Computed values

| compound | symmetry | system | functional | remark | result |
|---|---|---|---|---|---|
| MoNiSi | F-43m, no. 216 | - | DFT (PBEsol) | - | mean density of states in a window of roughly ±0.4 eV centred on EF 1.107 states/eV per atom; spin polarization near the Fermi level 12.12 %; maximum site-projected spin moment 0.898 μB |
| TaW3S6Te2 | P3m1, no. 156 | - | PBE+D3(BJ) | doubtful | mean density of states in a window of roughly ±0.4 eV centred on EF 0.242 states/eV per atom |
| SiGe7 | Cm, no. 8 | V_Si×, 32-atom host supercell | GFN1-xTB (tight binding) | - | mean density of states in a window of roughly ±0.4 eV centred on EF 0.252 states/eV per atom |
| HfMoC | Pnma, no. 62 | V_Hf×, 24-atom host supercell | vdW-DF2 | - | mean density of states in a window of roughly ±0.4 eV centred on EF 0.602 states/eV per atom |
| HfNbCN | R3m | B substituting for C, 1 in 7 | r2SCAN meta-GGA | - | mean density of states in a window of roughly ±0.4 eV centred on EF 0.308 states/eV per atom |
| NbPdSi | Pnma | - | DFT (PBE) | - | mean density of states in a window of roughly ±0.4 eV centred on EF 0.566 states/eV per atom |
| MoSi2-type Hf2Cu | - | Zr_Hf, biaxial ε∥ = -0.8% on (001), 25% Zr | DFT-LDA | - | mean density of states in a window of roughly ±0.4 eV centred on EF 0.617 states/eV per atom |
| Ba3TaTi2O9 | P-3m1 | F substituting for O (next to 2 Ti), 1 in 18 | DFT (PBE) | - | mean density of states in a window of roughly ±0.4 eV centred on EF 0.268 states/eV per atom |
| Zr3TiN4 | Pm-3m | neutral N vacancy (next to 2 Ti and 4 Zr), 32-atom cell | DFT (PBEsol) | - | mean density of states in a window of roughly ±0.4 eV centred on EF 0.384 states/eV per atom |
| TiIrO3 | R3c | - | revPBE | - | mean density of states in a window of roughly ±0.4 eV centred on EF 0.577 states/eV per atom; spin polarization near the Fermi level 56.58 %; maximum site-projected spin moment 0.557 μB |
| Pt5InP | P4/mmm | - | DFT (PBEsol) | - | mean density of states in a window of roughly ±0.4 eV centred on EF 0.237 states/eV per atom |
| HfZrH4 | C2/m, no. 12 | - | r2SCAN meta-GGA | - | mean density of states in a window of roughly ±0.4 eV centred on EF 0.205 states/eV per atom |
| LaPt2Si2 | P4/nmm, no. 129 | Pd_Pt (4-fold site), x_Pd = 25% | r2SCAN+rVV10 | - | mean density of states in a window of roughly ±0.4 eV centred on EF 0.444 states/eV per atom |
| ZrTiTe4 | P2/m, no. 10 | Hf_Ti, 1-in-4 replacement | DFT (PBE) | - | mean density of states in a window of roughly ±0.4 eV centred on EF 0.405 states/eV per atom |
| SrFe4Sb12 | Im-3 | Ru substituting for Fe, 25% Ru | revPBE | doubtful | mean density of states in a window of roughly ±0.4 eV centred on EF 0.479 states/eV per atom; spin polarization near the Fermi level -70.45 % |
| Hf2Zr2Se5Te3 | Pm, no. 6 | - | PBE+D3(BJ) | - | mean density of states in a window of roughly ±0.4 eV centred on EF 0.228 states/eV per atom |